Simulation summary

* ZrHf5C2N4 (C2/m): DFT-PBE N–neighbour distance averaged over the 6 closest atoms 2.297 angstrom, C–neighbour distance averaged over the 6 closest atoms 2.286 angstrom
* C<sub>3</sub>NTa<sub>4</sub> (Fmm2): DFT-PBEsol N–neighbour distance averaged over the 6 closest atoms 2.250 angstrom